Simulation summary

## Mg2LaPd (#63)
optB88-vdW results
density of electronic states g(E) within roughly 0.2 eV on either side of the Fermi level: 0.576 states/eV per atom

## Mg6Sn5Bi (001) (#71), 21.7 Å thick
DFT (LDA) results
density of electronic states g(E) within roughly 0.2 eV on either side of the Fermi level: 0.464 states/eV per atom

## Au3GaSn (P21/m)
DFT-r2SCAN results
density of electronic states g(E) within roughly 0.2 eV on either side of the Fermi level: 0.328 states/eV per atom

## Sr2Pt3Zn6, film, in (10-10) orientation,, ~13 Å thick, indexed on the ordered crystal's axes
r²SCAN-L results
density of electronic states g(E) within roughly 0.2 eV on either side of the Fermi level: 0.412 states/eV per atom

## Zr3NbC2N2 (R-3m), (11-20) surface, 4.8 Å film
DFT-r2SCAN results
density of electronic states g(E) within roughly 0.2 eV on either side of the Fermi level: 0.414 states/eV per atom

## ScGeO (P4/nmm), (100) surface, 7.4 Å film
DFT-PBEsol results
density of electronic states g(E) within roughly 0.2 eV on either side of the Fermi level: 0.451 states/eV per atom

## Ag7Zn2Ga2 (Imm2), (010) surface, 11.7 Å film
BLYP results
density of electronic states g(E) within roughly 0.2 eV on either side of the Fermi level: 0.283 states/eV per atom

## IrAg2CuAl4 (P3m1)
DFT-r2SCAN results
density of electronic states g(E) within roughly 0.2 eV on either side of the Fermi level: 0.223 states/eV per atom

## Ti3Co2Cu (110) (#123), 6.3 Å thick
DFT (LDA) results
density of electronic states g(E) within roughly 0.2 eV on either side of the Fermi level: 1.026 states/eV per atom
largest local spin magnetic moment μ_spin: 0.004 Bohr magnetons

## Ti10Sn7 (10-10) (#162), 14.1 Å thick
HISS results
density of electronic states g(E) within roughly 0.2 eV on either side of the Fermi level: 0.600 states/eV per atom

## CaNi2In2 (100) (#139), 6.5 Å thick
vdW-DF results
density of electronic states g(E) within roughly 0.2 eV on either side of the Fermi level: 0.617 states/eV per atom

## Pt4Cu3 (#139)
r²SCAN+SOC results
density of electronic states g(E) within roughly 0.2 eV on either side of the Fermi level: 0.762 states/eV per atom